HISS run on NiRhP [P4/nmm, #129], (100) slab, 6.9 Å thick film finished: work function = 4.94 eV
PET-OMat-S (machine-learned potential) run on Cd7HgS8 [P3m1], neutral Hg-on-Cd antisite (site 7 of 7), 48-atom cell, from the pure elements finished: defect formation enthalpy ΔH_f = 1.06 eV
SG4 run on CsLaTe2 [R3m], (11-20) surface, 9.3 Å film finished: ionization energy = 4.16 eV
DFT (r2SCAN) run on PdCu3 [I4/mmm], (100) surface, 9.2 Å film finished: work function = 4.71 eV
PET-OMat-S (machine-learned potential) run on Co3Hf2Sc2 [R-3m, #166], (10-11) slab, 11.2 Å thick film finished: surface energy σ = 1.49 J/m^2
DFT (r2SCAN) run on Ag2B2TeSe3 [P1, #1] finished: atomic volume = 20.2 Å3/atom
MVS run on RuCo2NiAl4 [P4/mmm] finished: density of states N(E) averaged over approximately E_F ± 0.4 eV = 0.470 states/eV per atom, spin polarisation of the electronic states near the Fermi level = -6.79 %, max. atomic spin moment m_s = 0.383 Bohr magnetons
DFT-PBEsol run on Al2InAs3 [Pmn21, #31], (100) slab, 12.3 Å thick film finished: surface energy σ = 0.69 J/m^2